DFT results

Rb2U3S6 in C2/m, No. 12 by r2SCAN+rVV10 -> minimum uranium–sulfur bond distance d_min 2.76 Å, minimum rubidium–sulfur bond distance d_min 3.36 Å
HfPd7Ge2 in I4/mmm, No. 139 by DFT-r2SCAN -> unscreened intraband plasma energy 4.17 eV, minimum Drude plasma frequency over polarization directions 3.47 eV, opaque-surface solar absorptance α_sol 45 %, daylight transmission at 10 nm thickness 13 %, width of the energy range where the principal components of Re ε differ in sign 0.00 eV, average imaginary part of the interband relative permittivity (800–2500 nm) 19
TiVGeN in P-3m1, No. 164 by DFT-r2SCAN -> plasma frequency 4.03 eV, vF,rms 3.63 ×10⁵ m/s, ρλ 12.6 ×10⁻¹⁶ Ω m², plasma frequency along the direction where it is lowest 2.98 eV, maximum Drude plasma frequency 4.46 eV, ρ × λ (best axis) 10.3 ×10⁻¹⁶ Ω m²
SrCo3(CO3)4 in R3, No. 146 by r2SCAN+U -> single-crystal elastic constant C11 203 GPa, single-crystal elastic constant C12 117 GPa, single-crystal elastic constant C13 77.4 GPa, single-crystal elastic constant C33 124 GPa, single-crystal elastic constant C44 32.1 GPa, single-crystal elastic constant C14 19.8 GPa
C14H18Cl2N2O2Pd in P21/c, No. 14 by r2SCAN+rVV10 -> Vzz at the N nucleus -3.73 ×10²¹ V/m², asymmetry parameter of the electric field gradient at N 0.78, magnitude of e²qQ/h at the N site 1.85 MHz, highest-frequency N NQR line 1.74 MHz, Vzz at the O nucleus 17.3 ×10²¹ V/m², asymmetry parameter of the electric field gradient at O 0.75
BaV2(P2O7)2 in C2/c, No. 15 by r2SCAN+U -> minimum phosphorus–oxygen bond distance d_min 1.51 Å, minimum vanadium–oxygen bond distance d_min 1.95 Å, minimum barium–oxygen bond distance d_min 2.81 Å
Ag2FeTeO6 in R-3, No. 148 by r2SCAN+U -> formation energy from the elements -0.9 eV per atom
MgIn4Bi in Cmcm by DFT-r2SCAN -> D(EF) with spin-orbit interaction 0.49 per eV per atom
LiCuMnCl4 in Imma, No. 74 by r2SCAN+U shifted to the HSE06 gap -> zero-frequency electronic refractive index 1.83, ε_inf 3.35, refractive index at 589 nm 1.87, long-wavelength Δn 0.011, birefringence (λ = 589 nm) 0.015, νd 33
K2Gd4Cu4S9 in C2/m, No. 12 by DFT-HSE06 -> theoretical minimum direct band gap 1.97 eV
SrAg2GaF8 in P2/m, No. 10 by DFT-r2SCAN -> mean Bader atomic volume of silver 17.4 Å³, mean Bader atomic volume of strontium 17.0 Å³, mean Bader atomic volume of gallium 6.6 Å³, mean Bader atomic volume of fluorine 13.8 Å³
CaCeFeN3 in P21/m, No. 11 by DFT-r2SCAN -> mh* along b 4.2 m_e, effective mass of holes at an angle of 7° to [101] 5.0 m_e, effective mass of holes at an angle of 11° to [10−1] 46 m_e
Ba4Pd2O in I4/mmm, No. 139 by DFT-r2SCAN (remark: metallic, and in good metals electrons carry most of the heat) -> B/G ratio 2.50, longitudinal wave velocity 3.08 km s⁻¹, transverse elastic wave velocity vt 1.57 km s⁻¹, average elastic wave velocity vm 1.76 km s⁻¹, Debye temperature 165 K, glass limit of κ_lat 0.34 W/m-K
MoMnCo2 in P4/mmm, No. 123 by DFT-r2SCAN -> plasma frequency 4.46 eV, vF,rms 3.64 ×10⁵ m/s, ρλ 10.5 ×10⁻¹⁶ Ω m², plasma frequency along the direction where it is lowest 4.23 eV, maximum Drude plasma frequency 4.88 eV, ρ × λ (best axis) 8.45 ×10⁻¹⁶ Ω m²
SrAg2RhF8 in P2/m, No. 10 by DFT-r2SCAN -> single-crystal elastic constant C44 16.2 GPa, single-crystal elastic constant C55 17.9 GPa, single-crystal elastic constant C66 23.3 GPa, single-crystal elastic constant C15 -7.1 GPa, single-crystal elastic constant C25 -2.6 GPa, single-crystal elastic constant C35 -5.7 GPa
Cu2AlGeTe4 in I-42m, No. 121 by r2SCAN+rVV10 -> ε″ (interband, 0.5 eV) 0.37, ε″ (interband, 0.75 eV) 2.0, ε″ (interband, 1 eV) 3.3, ε″ (interband, 1.25 eV) 6.2, ε″ (interband, 1.5 eV) 4.8, ε″ (interband, 2 eV) 5.1